When ZrPd3 [Pm-3m] is calculated with DFT-PBEsol, the second-order elastic constant C44 is 106.1 GPa, the Poisson's ratio (Voigt–Reuss–Hill average) is 0.302, the polycrystalline longitudinal sound velocity is 5.396 km/s, the shear sound speed (polycrystalline) is 2.875 km/s and the Debye temperature (elastic) is 382.5 K.
We ran rVV10 on TiPtS2Se2 [P-3m1] and found that its second-order elastic constant C44 is 14.24 GPa and its Poisson's ratio (Voigt–Reuss–Hill average) is 0.273.
When MnFe2Al4 [R-3m] is calculated with PET-OMat-S (machine-learned potential), the second-order elastic constant C44 is 23.38 GPa, the Poisson's ratio (Voigt–Reuss–Hill average) is 0.337, the polycrystalline longitudinal sound velocity is 6.198 km/s, the shear sound speed (polycrystalline) is 3.074 km/s and the Debye temperature (elastic) is 430.8 K.
We ran PET-OMat-S (machine-learned potential) on TiMoAlC [P-3m1] and found that its second-order elastic constant C44 is 119.2 GPa, its Poisson's ratio (Voigt–Reuss–Hill average) is 0.209, its polycrystalline longitudinal sound velocity is 7.455 km/s, its shear sound speed (polycrystalline) is 4.521 km/s and its Debye temperature (elastic) is 622.2 K.